Simulation summary

Calculations on the neutral S vacancy (VS) (site 1 of 2) in Pt₃S₂Se₄ (P3m1) (36-atom cell, from the pure elements) with PBE+D3(BJ) yield an E_form of 1.98 eV.
Calculations on the neutral Zn vacancy (VZn) in ScZnAlO₄ (R3m) (28-atom cell, from the pure elements) with PET-OMat-S (machine-learned potential) yield an E_form of 5.55 eV.